Calculated properties

With r2SCAN, we obtain for a slab cut parallel to the (111) plane of Cu2P (approx. thickness 12 Å, Pd instead of the outermost Cu) a WF of 4.4 eV.

Calculations on Cl substituting for S (site 3 of 5) in a sheet of Hf3Ti2S10 (1 in 20) with r²SCAN+D3(BJ) yield a WF of 5.5 eV.

Calculations on the (11-20) facet of NbAuAl [P-6m2] (t_film = 8.7 Å) with r²SCAN+D3(BJ)+SOC (remark: doubtful: the smearing may have much effect on the result) yield a WF of 4.7 eV.

Calculations on the (100) facet of Pd5Sn [Cmmm] (t_film = 8.0 Å) with r²SCAN+SOC yield a WF of 4.8 eV.

With LDA, we obtain for the (100) facet of Mg3ZnIn [C2/m] (t_film = 10.0 Å) a WF of 3.7 eV.

With r2SCAN, we obtain for the (100) surface of CaNi2P4 [Fddd] (5.1 Å film) a WF of 4.4 eV.

With r2SCAN, we obtain for the (10-11) facet of Zr6Fe7 [R-3m] (t_film = 12.7 Å) (remark: doubtful) a WF of 3.5 eV.

Calculations on the (11-20) surface of Ba2Pt6AlP [R-3m] (13.1 Å film) with SOGGA yield a WF of 4.3 eV.